Calculated properties

Formula	Symmetry	Theory	Formation energy per atom [eV/atom]
Ba$_2$TlO$_3$Br	P4/nmm	MACE-MPA-0+D3(BJ) (machine-learned potential)	-2.14